{"compound": "Dy10Gd3Rh4Cu7", "space_group": "R3m", "method": "PBE+U", "formation energy from the elements [eV/atom]": -0.33}
{"compound": "Bi4Sn", "space_group": "I4/mmm", "method": "DFT (r2SCAN)", "remark": "doubtful: it includes the strain energy of another functional's geometry", "formation energy from the elements [eV/atom]": 0.23}
{"compound": "TiSe2O6", "space_group": "P2_1/c, #14", "method": "DFT-PBE", "formation energy from the elements [eV/atom]": -1.51}
{"compound": "Hg2PBr", "space_group": "P3m1, #156", "method": "DFT-PBEsol", "remark": "doubtful: it includes the strain energy of another functional's geometry", "formation energy from the elements [eV/atom]": -0.01}
{"compound": "SrSc2TiO6", "space_group": "R3, #146", "method": "LAK", "remark": "doubtful: it includes the strain energy of another functional's geometry", "formation energy from the elements [eV/atom]": -3.56}
{"compound": "Pb5Ge11", "space_group": "P3m1", "method": "PET-OMat-S (machine-learned potential)", "formation energy from the elements [eV/atom]": 0.22}
{"compound": "In4TeSe2S", "space_group": "P3m1", "method": "PBE+D3(BJ)", "formation energy from the elements [eV/atom]": -0.44}
{"compound": "BeHgZn2Te4", "space_group": "I-42m, #121", "method": "DFT-PBE", "formation energy from the elements [eV/atom]": -0.23}
{"compound": "GaAl2Sb3", "space_group": "Imm2, #44", "method": "DFT (r2SCAN)", "formation energy from the elements [eV/atom]": -0.24}
{"compound": "SiC", "space_group": "P-6m2", "method": "PBE+D4", "formation energy from the elements [eV/atom]": 1.01, "experiment": "SiC (cubic, beta, F-43m): formation enthalpy -0.338 eV/atom (298.15 K)"}
{"compound": "LiInPtSn", "space_group": "F-43m, #216", "method": "PET-MAD-S 1.6 (machine-learned potential)", "formation energy from the elements [eV/atom]": -0.49}
{"compound": "Tl5CoF8", "space_group": "R-3m, #166", "method": "PBE+U", "formation energy from the elements [eV/atom]": -2.06}
{"compound": "Ta3Ti2V2C7", "space_group": "R-3m, #166", "method": "DFT-PBE", "remark": "doubtful: it includes the strain energy of another functional's geometry", "formation energy from the elements [eV/atom]": -0.71}
{"compound": "HfZrN2", "space_group": "Fdd2, #43", "method": "DFT-PBEsol", "formation energy from the elements [eV/atom]": -1.89}
{"compound": "ZrNb2N3", "space_group": "P4/mmm, #123", "method": "PET-OMat-S (machine-learned potential)", "formation energy from the elements [eV/atom]": -1.22}
{"compound": "W2MoSi6", "space_group": "I4/mmm, #139", "method": "DFT (r2SCAN)", "formation energy from the elements [eV/atom]": -0.36}
{"compound": "V2CoIrSi8", "space_group": "R3m, #160", "method": "PW91", "remark": "doubtful: it includes the strain energy of another functional's geometry", "formation energy from the elements [eV/atom]": -0.21}
{"compound": "K4I3Cl", "space_group": "Pm-3m, #221", "method": "PET-MAD-S 1.6+D3(BJ) (machine-learned potential)", "formation energy from the elements [eV/atom]": -1.99}
{"compound": "Al2SbAs", "space_group": "P-4m2", "method": "DFT-PBEsol", "formation energy from the elements [eV/atom]": -0.24}
{"compound": "WTiMo2Te8", "space_group": "Pmm2, #25", "method": "optB88-vdW", "formation energy from the elements [eV/atom]": -0.21}
{"compound": "YScAl2O6", "space_group": "I-42m, #121", "method": "DFT-PBE", "formation energy from the elements [eV/atom]": -3.19}
{"compound": "ZrTi3O8", "space_group": "C222, #21", "method": "MACE-MPA-0 (machine-learned potential)", "formation energy from the elements [eV/atom]": -3.27}
{"compound": "Hf2Ti2CN3", "space_group": "Cm, #8", "method": "PET-MAD-S 1.6 (machine-learned potential)", "formation energy from the elements [eV/atom]": -1.77}
{"compound": "SbBiSeTe2", "space_group": "R3m, #160", "method": "PBE+D3(BJ)", "formation energy from the elements [eV/atom]": -0.24}